First-principles data

Q: What does HSE give for a substitutional C impurity at the Si site in β-Si3N4 (P63/m) (charge -3, spin 1/2, about C1 symmetry, nucleus: Si with 4 N at 1.72 to 1.74 Å, 2.51 Å from the atom with the most spin) (remark: this charge is never the stable one)?
A: The Voronoi spin population of the atom is 0.007 electrons, the net s-electron spin within the atom's projector augmented-wave sphere is 0.001 electrons, the integrated p spin density inside the atomic PAW sphere is 0.001 electrons and the d-projected spin magnetization within the atom's PAW sphere is 0.003 electrons.

Q: What does PBE0-D3(BJ)//ωB97X-D3(BJ) give for an intermediate of the gas-phase ligand exchange Ti(N(CH3)2)3Cp + BH3 → TiH(N(CH3)2)2Cp + BH2N(CH3)2 (singlet state, old and new bonds both present) (remark: not checked against measurements)?
A: The H(298 K) − ΣH(free reactants, 298 K) is -172.3 kJ/mol.

Task: estimate the GGA-PBEsol result for the polar Pca2₁ phase of Hf0.5Zr0.5O2 with 12.5 cat.% Ga and compensating vacancies on 3.12% of O sites ((111) epitaxial film, 0% biaxial strain, alloy modeled by one Hf14Zr14Ga4O62 SQS) (remark: not checked against measurements).
Answer: ⟨ε^S⟩, static relative permittivity 25.4, clamped out-of-plane dielectric constant of the film (static) 27.4, orientationally averaged ε∞ 5.15, static k value along the long a-axis at fixed strain 20.9, ε22^S (static) 25.9 and static dielectric constant parallel to the polarization axis c at constant strain 29.4

Task: estimate the r2SCAN-D4/SMD//B3LYP-D4 with no outer waters result for the aqueous equilibrium [Ti(OH)4(H2O)2] + C8H6O4 ⇌ [Ti(C8H5O4)(OH)3(H2O)2] + H2O (ligand, in any protonation state: phthalate) (remark: not checked against measurements, and ωB97M-V/SMD's mean absolute error on binding constants is 8.1 log units).
Answer: log K value for the reaction at 25 °C 6.0